First-principles data

[PBEsol on r2SCAN+rVV10 geometries] periodic (110) heterostructure of alternating B1-phase MgO and ZnO layers, 3 and 1 cation planes in turn, stress-free, space group Pmmm, pseudocubic axes a ≤ b (remark: this method missed its lab check): optical permittivity along a = 3.58, optical permittivity along b = 3.58, optical permittivity along c = 3.68
[r2SCAN on HSE06 geometries] A-type La₂O₃, La-site Sc (ScLa), -1 charge state, S = 1/2, symmetry close to Cs (remark: the cell is far too small for this state): net spin on all the La atoms = 0.54 electrons, net spin on all the O atoms = 0.45 electrons, net spin on all the Sc atoms = 0.01 electrons